crystal  symmetry  case  method  E$_{b}$ of one added H atom [eV]  ΔV$_{rel}$(H_i) [Å³]  M$_{tot}$(host cell + one H atom) − M$_{tot}$(host cell) [μB]
Ni$_{2}$BeSi  #31  interstitial hydrogen atom ($\mathrm{H_{i}}$)  r2SCAN meta-GGA  -0.73  3.2  0.00